Computed values

With HISS, we obtain for an O vacancy with added N near the interface of orthorhombic Hf0.5Zr0.5O2(100) on amorphous SiO2 (0.3 Å into the orthorhombic Hf0.5Zr0.5O2 from interface 1) (remark: one site in one model; shallow levels aren't counted; the passivant doesn't stay bonded at the defect; includes a wider rearrangement of the stack) a stable charge state with the Fermi level at the VBM of orthorhombic Hf0.5Zr0.5O2 of 4 e and a thermodynamically stable charge state at E_F = E_CBM of orthorhombic Hf0.5Zr0.5O2 of -1 e.